First-principles data

compound & method & remark & reaction energy (each species adsorbed separately) [eV] \\
\hline
reaction Ni(CH$_3$N(CH$_2$)CH$_2$CH$_2$N(CH$_3$)CH$_3$)* → Ni* + CH$_3$N(CH$_2$)CH$_2$CH$_2$N(CH$_3$)CH$_3$* on Al/Ni-terminated NiAl(110) & rev-vdW-DF2 & this method puts whole depositions too far uphill & 0.52 \\
dissociation of adsorbed Ta(CH$_3$)Cl into Ta(CH$_3$)* and Cl* on Si-terminated TaSi$_2$(10$\bar{1}$2) & optB88-vdW//rev-vdW-DF2 & this method puts whole depositions too far uphill & 0.36 \\